formula	symmetry	case	method	result
IrPt₄	I4/m	+2% uniaxial strain along [110]	DFT (PBEsol)	calculated band gap 0.00 eV
ordered Sn₀.₄Si₀.₂Ge₀.₄	Cm	-	DFT (PBEsol)	polycrystalline transverse sound velocity 2.585 km/s; Debye temperature (elastic) 286.4 K
CrNi₄	I4/m	-	PET-OMat-S (machine-learned potential)	average volume per atom 10.8 A^3/atom
Pt5Sn	P-1	-	HSEsol	calculated band gap 0.00 eV